Crystal, Space group, Case, Method, Remark, Result
gas-phase reaction ScCl3(CO) → ScCl3 + CO, -, -, a collision-limit estimate on PBE0-D3(BJ), not checked against measurements, log10 of an upper bound on the high-pressure rate constant in s⁻¹ (200 °C) 9.6; log10 of an upper bound on the high-pressure rate constant in s⁻¹ (300 °C) 10.9; log10 of an upper bound on the high-pressure rate constant in s⁻¹ (400 °C) 11.8
beta-Si3N4, -, "Sn incorporated on the Si sublattice, charge 0, atom: N with 2 Si at 1.70 Å and 1 Sn at 1.97 Å, 2.0 Å from the defect", r²SCAN ΔSCF, such values missed their lab check, core-level N 1s binding-energy shift (relative to the same site in the perfect crystal) -0.34 eV; core-level N 1s binding-energy shift (relative to the mean over N's sites in the perfect crystal) -0.24 eV; initial-state part of the N 1s shift (relative to the same site in the perfect crystal) -0.11 eV; final-state (screening) part of the N 1s shift (relative to the same site in the perfect crystal) -0.23 eV
Ag at the Σ5 (001) twist grain boundary in fcc Cu, -, "replacing Cu at the most open boundary site, coverage of one solute atom per 0.64 nm²", DFT-r2SCAN, this method missed its lab check, segregation energy from a substitutional site in bulk Cu (negative if bound) -0.52 eV
"heavily beryllium-doped InP (F-43m, 1.2×10²¹ dopant atoms/cm³ on 6.25% of the indium sites)", -, "non-SOC calculation, ordered array of charge-neutral dopants, undoped r2SCAN+rVV10 cell parameters", HSE06 on r²SCAN geometries, not checked against measurements, Fermi level below the valence band edge (undoped host with as many holes in jellium) 0.289 eV
substitutional As on the Si site 2.3 Å below the Mo/Si-terminated (110) surface of tetragonal MoSi2, -, -, rev-vdW-DF2, this method missed its lab check on pure metals, "substitution energy (As taken from gaseous AsH3 minus 3/2 H2, Si returned to solid Si) -0.11 eV; segregation energy (from the like site 4.5 Å deep, negative if this site is favored) -0.04 eV"
baddeleyite-type HfO2, -, "W incorporated on the Hf sublattice, spin magnetic moments of 1 and 2 μB in charge states +1 and 0, respectively", DFT-HSE06, -, mass-weighted displacement ΔQ between the charge states (+1/0) 1.76 amu^½ Å; largest displacement of an atom between the charge states (+1/0) 0.11 Å
the reaction chd* → cyclo[CH2CHCHCHCHCH]* + H* on Mo/N-terminated β-Mo2N(001), -, "chd: 1,3-cyclohexadiene", RPBE//rev-vdW-DF2, -, activation barrier from the adsorbed reactant 0.76 eV; energy of the transition state relative to the gas-phase reactant -0.29 eV
gaseous Ge(CF3)⁻, -, "triplet, anion of: (trifluoromethyl)germanium", ωB97X-D3(BJ), -, Ge-C distance 2.094 Å
V_O–2H complex near the interface of a-HfO2 on a-In3GaZn2O8, -, 0.5 Å from interface 2 on the amorphous In3GaZn2O8 side, DFT-HSE06, one site in one model; not checked against measurements, binding energy (positive if bound) relative to 2 free H atoms (charge 0 before and after) 4.44 eV
reaction ring-C6* → chain-C6* on Al-terminated θ-CuAl2(001), -, "chain-C6: a chain of bare carbon atoms, ring-C6: a ring of bare carbon atoms", harmonic transition-state theory on rev-vdW-DF2, this method missed its lab check on barriers, log10 of the backward rate constant in s⁻¹ (300 °C) -6.1
pristine CoSi2(111) terminated by a complete Si–Co–Si triple layer, -, "F atom (in F3S; bonded to S; one of 3 alike) of reacted SF6 (split into F3S (on Co) and 3 × F (on Si)), surface coverage 0.91 nm⁻²", r²SCAN on r²SCAN+rVV10 geometries, other products may be lower, "Bader charge of F (ground state) -0.66 e; Bader charge of F (with the core hole, counting its charge) 0.01 e; adsorbate's gain of Bader electrons with the core hole (which overstates the charge transfer) 0.80"
"Si(110), with one H on each top Si atom", -, "etch step (*Si)SiF3 + HF(g) + HF(g) → *SiH + HF(g) + SiF4(g) (HF breaking the last Si-Si back bond, with a second HF as the proton's relay; once the site has reacted with 2 HF), 1.25 nm² cell", HSE06-D3(BJ)//r²SCAN+rVV10, not checked against measurements, co-adsorption energy of both molecules before reaction (negative if bound) -0.57 eV
gas-phase dissociation ZnMe(hmds)⁻ → Zn(hmds) + CH3⁻, -, hmds: bis(trimethylsilyl)amido, ωB97M-V//ωB97X-D3(BJ), not checked against measurements; the ion is at best metastable, dissociation energy at 0 K 3.12 eV
"TiN(111) covered by a complete O layer continuing the N sublattice, with H on one third of the O atoms", -, "acetylacetone (enol) adsorbed, supercell area of 0.93 nm²", transition-state theory on optB88-vdW//r²SCAN+rVV10, not checked against measurements, Arrhenius activation energy of molecular desorption (250 °C) 1.06 eV; log10 of the rate constant of molecular desorption in s⁻¹ (150 °C) 5.5; log10 of the rate constant of molecular desorption in s⁻¹ (250 °C) 7.9; log10 of the rate constant of molecular desorption in s⁻¹ (350 °C) 9.5; log10 of the rate constant of molecular desorption in s⁻¹ (450 °C) 10.7
SiBrCl2(a) → SiBrCl(a) + Cl(a) step on the C49-TiSi2(021) slab terminated by Si (bulk cell with a < c < b), -, -, rev-vdW-DF2, not checked against measurements, reaction energy (each species adsorbed separately) -0.64 eV
bare RuAl(110), -, "C atom (in C4H12N2Si; bonded to 3 H and N; one of 4 alike) of reacted SiH2(NMe2)2 (split into C4H12N2Si (on Al and Ru) and 2 × H (on Ru)), coverage 1.00 per nm²", r²SCAN ΔSCF on r²SCAN+rVV10 geometries, not checked against measurements; other products may be lower, "initial-state part of the C 1s shift (relative to C bonded to 3 H and N in gaseous SiH2(NMe2)2, after adding the adsorbate-free surface's work function) 0.98 eV"
an isolated pair of neutral As and Pb atoms, -, "lowest electronic state found, head-on collision, by centre-of-mass energy", scalar-relativistic LDA, "not checked against measurements; lacks spin-orbit coupling, which matters here", distance of closest approach (at 1 eV) 1.863 Å; distance of closest approach (at 3 eV) 1.793 Å; distance of closest approach (at 10 eV) 1.641 Å; distance of closest approach (at 30 eV) 1.435 Å; distance of closest approach (at 100 eV) 1.174 Å
SiO2 on the polar faces of 4H-SiC (model 4), -, "C atom (bonded to 4 Si at 1.83 to 1.91 Å; 2.7 Å from the defect's centre; 1.4 Å into the 4H-SiC from the interface at the Si face (0001) of 4H-SiC) at a C dangling bond (backed by three Si, a C adatom on the hollow site) (charge -1; 0.4 Å into the amorphous SiO2 from the interface at the Si face (0001) of 4H-SiC) in a stack", PBEsol ΔSCF on HSE06 geometries, atoms' shifts narrowly missed their lab check; one small model of the interface, core-level C 1s binding-energy shift (relative to the mean line inside the 4H-SiC without the defect) -0.93 eV; initial-state part of the C 1s shift (relative to the mean line inside the 4H-SiC without the defect) -1.01 eV; final-state (screening) part of the C 1s shift (relative to the mean line inside the 4H-SiC without the defect) 0.08 eV
bare W(110), -, "Mo atom (in Cl2MoO; bonded to O and 2 Cl, and to 2 W of the surface) of the adsorbed product of the step MoO2Cl2 → MoOCl2* + O*, coverage 0.88 per nm²", PBEsol ΔSCF on r²SCAN+rVV10 geometries, not checked against measurements; the product may have lower forms; less sure for a transition metal in a compound, "core-level Mo 3d5/2 binding-energy shift (relative to Mo bonded to 2 O and 2 Cl in gaseous MoO2Cl2, after adding the adsorbate-free surface's work function) -6.31 eV"
gaseous RuF2(CO)2, -, name: dicarbonyldifluororuthenium, PBE0-D3(BJ)//ωB97X-D3(BJ), not checked against measurements, anion vertical detachment energy 4.32 eV
Rh2Si, No. 62, 0.2 at% Rh above stoichiometry, RPBE + dilute-defect thermodynamics, the same calculation in r2SCAN missed its lab check on diffusion in compounds, "effective activation energy at 300 °C of diffusion by the Rh vacancy, formation plus migration (along c) 3.18 eV; effective activation energy at 300 °C of diffusion by the Si antisite-vacancy pair, formation plus migration (along c) 6.47 eV; effective activation energy at 300 °C of diffusion by the Rh interstitial, formation plus migration (along c) 3.88 eV; effective activation energy at 300 °C of diffusion by the Si interstitial, formation plus migration (along c) 5.50 eV"
"Al–Sc co-doped polar o-phase HfO2 (Pca2_1) with Al on 3.12% and Sc on 3.12% of cation sites, compensated by vacancies on 1.56% of O sites", -, "relaxed lattice parameters and positions (zero stress), one Hf30AlScO63 SQS, no configurational averaging", r²SCAN+rVV10, -, effective coordination number of O 3.4; mean bond length of O 2.117 Å
"ordinary-density a-SiO2 from a bond-switching model, with one extra Zn atom", -, "q = 0, ensemble mean over amorphous models, lowest-energy site in each", DFT-r2SCAN, the glass is a bond-switching model, Bader charge of Zn 0.08 e; net spin moment 0 μB
α-cristobalite SiO2(101) with 4.9 single Si-OH groups per nm², -, "reaction O-Zr(NMe2)3* → O-Zr(NMe2)(NMeCH2)* + HNMe2 (hydrogen transfer between ligands; following O-H* + Zr(NMe2)4 → O-Zr(NMe2)3* + HNMe2; the grafted Zr is bonded to one O and one OH of the surface), surface supercell of 1.63 nm²", RPBE//r²SCAN+rVV10, not checked against measurements; other bonds change too, "reaction energy (to the separated products) 0.59 eV; reaction energy (to the adsorbed products, before desorption) 0.59 eV; desorption energy of the gaseous product 0.00 eV"